Simulation summary

Calculations on the initial uptake of MoO2Cl2 after the inhibitor (dimethylamino)trimethylsilane (100 Pa; a full layer wherever it stays) on clean C54 TiSi<sub>2</sub>(001) versus amorphous HfO<sub>2</sub> with 6.7 OH groups per nm² (precursor partial pressure 10 Pa) with transition-state theory on rev-vdW-DF2//r²SCAN+rVV10 (no better than guessing on published processes) (remark: this method missed its lab check on sticking probabilities; first steps on ideal surfaces, not a film's selectivity; one patch of a glass that a learned potential made; the slab has a lower form; this approach missed its lab check on selectivity) yield a log10 of the uptake rate on TiSi2(001) over that on HfO2 (250 °C) of 5.0.